Computed values

compound	symmetry	case	functional	substitutional energy [eV]
Mo3NbV	C2/c	iron substituting for molybdenum (Fe_Mo) (next to 7 Mo, 6 Nb and 1 V), 1-in-18 replacement	PET-OMat-S (machine-learned potential)	0.72